Calculated properties

With HSE06 with spin–orbit coupling, we obtain for electrons as charge carriers in Cd3Se2S [Cc, No. 9] a largest ratio of power factor to scattering time at room temperature of 1.4 ×10¹⁰ W/(m K² s), a largest ratio of power factor to scattering time at 600 K of 3.9 ×10¹⁰ W/(m K² s) and a largest ratio of power factor to scattering time at 900 K of 7.1 ×10¹⁰ W/(m K² s).